Calculated properties

When Ba2CuScO4 (space group P4/mmm, no. 123) is calculated with HSE06, the volume is 17.0 Å³ per atom.
When the (112) surface of Zn2SeS (space group P-4m2) is calculated with r2SCAN+rVV10, the surface energy per unit area is 0.61 J/m^2.
We ran PBEsol on HfZnAl (space group Imma, no. 74) and found that its shear elastic modulus is 91 GPa and its modulus of elasticity in tension is 219 GPa.
When neutral V_Zn in MgZn4S5 (space group I-4, no. 82) is calculated with r2SCAN+rVV10, the vacancy-induced Δμ_tot is 0.00 μB.
When IO3 (space group P-1) is calculated with optB88-vdW, the net spin moment is 0.00 μ_B/atom.
When a Zn2Si2Sb3P(0 0 1) slab (space group C2, no. 5) is calculated with r2SCAN (remark: may be polar), the surface energy per unit area is 0.73 J/m^2.
When MgHgTe2 (space group I-42d, no. 122) is calculated with r2SCAN, the hydrogenic donor binding energy is 10.5 meV, the effective donor Bohr radius aD is 51.8 Å and the total (electronic + ionic) dielectric constant ε0 for screening of a point charge is 13.2.
When Ho5BiTe5 (space group C2/m) is calculated with HSE06 (remark: 4f levels left out), the calculated Eg is 0.00 eV.
We ran r2SCAN on the (111) surface of PtCu3 (space group Pm-3m) and found that its surface energy per unit area is 1.61 J/m^2.
We ran r2SCAN on a Nb3NiSi3(2 0 -1) slab (space group C2/m, no. 12) (NM calculation) and found that its surface energy per unit area is 2.05 J/m^2.
When a Cu3Au-type Zr3In(1 1 1) slab is calculated with r2SCAN, the H adsorption energy (r2SCAN) is -1.34 eV.
When Cd3BeS4 (space group I-42m, no. 121) is calculated with the study of doping limits (r2SCAN+rVV10, against HSE06's band edges), the E_CBM − E_pin for n-type doping is -0.28 eV, the p-type Fermi-level pinning energy above the valence-band maximum is 0.00 eV and the lower of the n-type and p-type doping limits is -0.28 eV.